## Al2RhCo (space group Fm-3m, #225)
GGA-PBEsol results
net magnetization: 0.00 μB per atom

## PtCs2P2 (space group Cmcm, #63)
r²SCAN results
net magnetization: 0.00 μB per atom